{"compound": "InGaZnO₄ in a low-density amorphous state at 5.53 g/cm³", "system": "Zn atom (bonded to 5 O; 3.64 Å from the defect) at interstitial H (charge -1; as a hydroxyl; nearest metals Ga at 2.4 Å, Zn at 2.5 Å, In at 3.1 Å, Ga at 3.4 Å and Zn at 3.6 Å)", "method": "DFT-r2SCAN", "remark": "such values missed their lab check; a learned potential made the glass; metals trap two of the electrons, and in HSE06 such forms are almost never as stable as charge +1; includes a lasting rearrangement of the glass", "C_Q (e²qQ/h) of ⁶⁷Zn [MHz]": 25.2, "asymmetry parameter of the nuclear quadrupole interaction": 0.16}
{"compound": "amorphous In-Ga-Zn oxide (In:Ga:Zn = 4:1:1)", "system": "Zn atom (bonded to 5 O; 2.69 Å from the defect) at an O vacancy (charge 0; the missing O was bonded to 3 In and 1 Zn; nearest metals In at 1.9 Å, In at 2.0 Å, In at 2.4 Å, Zn at 2.7 Å and Ga at 3.6 Å)", "method": "HSE06 on r2SCAN geometries", "remark": "such values missed their lab check; a learned potential made the glass; it may ionize in a larger cell", "C_Q (e²qQ/h) of ⁶⁷Zn [MHz]": -25.3}
{"compound": "amorphous 5:1:6 indium-gallium-zinc oxide", "system": "Zn atom (bonded to 4 O at 1.92 to 2.02 Å), defect-free quenched configuration #2", "method": "r2SCAN with semicore states", "remark": "such values missed their lab check; a learned potential made the glass", "C_Q (e²qQ/h) of ⁶⁷Zn [MHz]": -15.5}
{"compound": "amorphous 1:1:2 indium-gallium-zinc oxide", "system": "Zn atom (bonded to 4 O; to 5 O without the defect; 2.35 Å from the defect) at an O vacancy (charge 0; the missing O was bonded to 1 In, 1 Ga and 2 Zn; nearest metals Ga at 1.7 Å, Zn at 1.7 Å, In at 1.8 Å, Zn at 2.3 Å and In at 3.4 Å)", "method": "LAK on r2SCAN geometries", "remark": "such values missed their lab check; a learned potential made the glass", "C_Q (e²qQ/h) of ⁶⁷Zn [MHz]": 28.7}
{"compound": "amorphous 5:1:3 indium-gallium-zinc oxide", "system": "Zn atom (bonded to 4 O at 1.92 to 2.10 Å), defect-free quenched configuration #3", "method": "DFT-r2SCAN", "remark": "such values missed their lab check; a learned potential made the glass", "C_Q (e²qQ/h) of ⁶⁷Zn [MHz]": -23.5, "asymmetry parameter of the nuclear quadrupole interaction": 0.68}
{"compound": "amorphous Ga-Zn-O with Ga:Zn = 1:1", "system": "Zn atom (with a share of the trapped electrons; neighbours O at 1.87, 1.91 and 2.28 Å; nearest metal Ga at 2.51 Å; 1.9 Å from the defect) at an O vacancy holding one H (charge -1; as H on metal; the missing O was bonded to 2 Ga and 2 Zn; nearest metals Ga at 1.5 Å, Ga at 1.6 Å, Zn at 1.9 Å, Zn at 2.4 Å and Zn at 2.9 Å)", "method": "DFT-r2SCAN", "remark": "such values missed their lab check; a learned potential made the glass; metals trap two of the electrons, and in HSE06 such forms are almost never as stable as charge +1", "C_Q (e²qQ/h) of ⁶⁷Zn [MHz]": 33.3, "asymmetry parameter of the nuclear quadrupole interaction": 0.44}
{"compound": "amorphous In-Zn-O with In:Zn = 1:5", "system": "Zn atom (bonded to 4 O; to 5 O without the defect; 3.17 Å from the defect) at interstitial H (charge -1; as a hydroxyl; nearest metals Zn at 2.4 Å, Zn at 2.5 Å, Zn at 2.5 Å, Zn at 2.6 Å and Zn at 2.7 Å)", "method": "LAK on r2SCAN geometries", "remark": "such values missed their lab check; a learned potential made the glass; metals trap two of the electrons, and in HSE06 such forms are almost never as stable as charge +1; includes a lasting rearrangement of the glass", "C_Q (e²qQ/h) of ⁶⁷Zn [MHz]": 19.0}
{"compound": "amorphous 1:1:4 indium-gallium-zinc oxide", "system": "Zn atom (bonded to 4 O and 1 H; to 4 O without the defect; 1.87 Å from the defect) at interstitial H (charge -1; as H on metal; nearest metals Zn at 1.6 Å, Zn at 1.9 Å, Zn at 2.6 Å, Zn at 2.8 Å and Zn at 2.9 Å)", "method": "LAK on r2SCAN geometries", "remark": "such values missed their lab check; a learned potential made the glass; usually not the lowest form at this charge; includes a lasting rearrangement of the glass", "C_Q (e²qQ/h) of ⁶⁷Zn [MHz]": 18.7}
{"compound": "amorphous 1:3:2 indium-gallium-zinc oxide", "system": "Zn atom (bonded to 4 O at 1.92 to 2.01 Å), defect-free quenched configuration #4", "method": "HSE06 on r2SCAN geometries", "remark": "such values missed their lab check; a learned potential made the glass", "C_Q (e²qQ/h) of ⁶⁷Zn [MHz]": 15.3}
{"compound": "amorphous 4:2:3 indium-gallium-zinc oxide", "system": "Zn atom (bonded to 4 O; 2.67 Å from the defect) at an O vacancy holding one H (charge +1; as H on metal; the missing O was bonded to 2 In and 1 Ga; nearest metals Ga at 1.7 Å, In at 2.2 Å, In at 2.3 Å, Zn at 2.7 Å and Zn at 3.5 Å)", "method": "HSE06 on r2SCAN geometries", "remark": "such values missed their lab check; a learned potential made the glass", "C_Q (e²qQ/h) of ⁶⁷Zn [MHz]": 19.8}
{"compound": "amorphous In-Zn-O with In:Zn = 1:2", "system": "Zn atom (bonded to 5 O; 2.75 Å from the defect) at interstitial H (charge +1; as a hydroxyl; nearest metals Zn at 2.4 Å, Zn at 2.6 Å, Zn at 2.6 Å, In at 2.7 Å and Zn at 2.8 Å)", "method": "LAK on r2SCAN geometries", "remark": "such values missed their lab check; a learned potential made the glass", "C_Q (e²qQ/h) of ⁶⁷Zn [MHz]": 21.9}
{"compound": "amorphous In-Zn-O with In:Zn = 1:3", "system": "Zn atom (bonded to 4 O; 3.25 Å from the defect) at interstitial H (charge -1; as H on metal; nearest metals Zn at 1.7 Å, In at 1.9 Å, Zn at 2.6 Å, Zn at 2.8 Å and Zn at 3.2 Å)", "method": "HSE06 on r2SCAN geometries", "remark": "such values missed their lab check; a learned potential made the glass; usually not the lowest form at this charge", "C_Q (e²qQ/h) of ⁶⁷Zn [MHz]": -19.2}
{"compound": "amorphous 1:3:6 indium-gallium-zinc oxide", "system": "Zn atom (bonded to 5 O; 3.54 Å from the defect) at an O vacancy (charge 0; the missing O was bonded to 1 In, 1 Ga and 2 Zn; nearest metals Ga at 1.7 Å, Zn at 1.7 Å, Zn at 1.9 Å, In at 2.8 Å and Ga at 3.5 Å)", "method": "DFT-r2SCAN", "remark": "such values missed their lab check; a learned potential made the glass", "C_Q (e²qQ/h) of ⁶⁷Zn [MHz]": -14.2, "asymmetry parameter of the nuclear quadrupole interaction": 0.66}
{"compound": "amorphous 2:1:2 indium-gallium-zinc oxide", "system": "Zn atom (bonded to 4 O; 3.58 Å from the defect) at an O vacancy holding one H (charge +1; as H on metal; the missing O was bonded to 3 In and 1 Zn; nearest metals Zn at 1.8 Å, In at 2.2 Å, In at 2.4 Å, In at 2.6 Å and In at 3.2 Å)", "method": "HSE06 on r2SCAN geometries", "remark": "such values missed their lab check; a learned potential made the glass", "C_Q (e²qQ/h) of ⁶⁷Zn [MHz]": -27.5}
{"compound": "amorphous 3:1:2 indium-gallium-zinc oxide", "system": "Zn atom (bonded to 4 O; 2.18 Å from the defect) at interstitial H (charge +1; as a hydroxyl; nearest metals Zn at 2.2 Å, Ga at 2.5 Å, In at 2.6 Å, In at 2.9 Å and In at 2.9 Å)", "method": "DFT-r2SCAN", "remark": "such values missed their lab check; a learned potential made the glass", "C_Q (e²qQ/h) of ⁶⁷Zn [MHz]": -16.8, "asymmetry parameter of the nuclear quadrupole interaction": 0.74}
{"compound": "amorphous 10:1:1 indium-gallium-zinc oxide", "system": "Zn atom (bonded to 4 O; 3.88 Å from the defect) at an O vacancy (charge +2; the missing O was bonded to 3 In; nearest metals In at 1.9 Å, In at 2.2 Å, In at 2.6 Å, In at 3.5 Å and In at 3.7 Å)", "method": "HSE06 on r2SCAN geometries", "remark": "such values missed their lab check; a learned potential made the glass; the structure isn't a minimum in HSE06; includes a lasting rearrangement of the glass", "C_Q (e²qQ/h) of ⁶⁷Zn [MHz]": 23.1}
{"compound": "amorphous 2:1:1 indium-gallium-zinc oxide", "system": "Zn atom (bonded to 4 O; 3.82 Å from the defect) at interstitial H (charge -1; as H on metal; nearest metals Zn at 1.6 Å, In at 2.1 Å, Ga at 2.7 Å, Zn at 2.8 Å and In at 3.2 Å)", "method": "LAK on r2SCAN geometries", "remark": "such values missed their lab check; a learned potential made the glass; usually not the lowest form at this charge", "C_Q (e²qQ/h) of ⁶⁷Zn [MHz]": 36.4}